Formula & System & Method & Remark & Vertical level above valence band of β-Ga2O3 (charge 0 to +1) [eV] & Reorganisation energy released in charge state +1 after vertical charge transition from 0 [eV] & Mass-weighted displacement ΔQ between charge states +1 and 0 [amu^½ Å] \\
\hline
interstitial H near the amorphous SiO2/β-Ga2O3(-201) interface & 5.2 Å into the β-Ga2O3 from interface 2, bonded to 1 O at charge +1, bonded to 2 Ga at charge -1 & HSE06 hybrid DFT & one site in one model; one charge is only metastable; the H stays a proton, with its electrons on the stack's own atoms; this method missed its lab check & 3.22 & 1.39 & 3.5 \\